Computed values

1. TaNb2MoS8 (P-6m2), neutral Nb interstitial, 48-atom cell, from the pure elements: r²SCAN+rVV10 (remark: doubtful: the cell isn't fully relaxed) formation energy E_f -2.4 eV
2. CoPt2Ni2Si4(11-20) surface (P3m1, trigonal), 3.9-Å-thick slab: PET-OMat-S (machine-learned potential) surface formation energy 1.3 J/m²